Computed values

| Formula | Case | Theory | Remark | Fixed-geometry 0 → -1 level above the valence-band edge of 4H-SiC [eV] | Reorganization energy in the final charge state, q = 0 → -1 [eV] | Fixed-geometry -1 → 0 level above the valence-band edge of 4H-SiC [eV] | Reorganization energy in the final charge state, q = -1 → 0 [eV] | Configuration coordinate displacement ΔQ for the 0/-1 transition [amu^½ Å] |
|---|---|---|---|---|---|---|---|---|
| near-interface V_Si at SiO2/4H-SiC(1-100) | site coordinated to 4 C in the 4H-SiC layer, at a distance of 3.8 Å from interface 2 | HSE06 | one site in one model; a metastable level; the defect moves or rebonds away from this site; this method missed its lab check; includes rebonding | 2.95 | 0.51 | 1.04 | 1.40 | 9.9 |